r2SCAN+rVV10 gives the reaction SiH2I2(g) → SiH2I* + I* (dissociative adsorption; SiH2I goes to the Si rest atom and I to the Si adatom) at an adatom and the nearest rest atom (bare Si and bare Si) on unpassivated Si(111)-2×2 surface with silicon adatoms (1.54 nm² simulation cell) a transition-state interatomic distance of the Si–Si bond made in the reaction of 2.81 Å, a transition-state interatomic distance of the I–Si bond made in the reaction of 3.72 Å, a TS bond length of the Si–I bond that is cleaved of 2.47 Å and a lower bound on the imaginary mode frequency at the first-order saddle point of 23 cm^-1.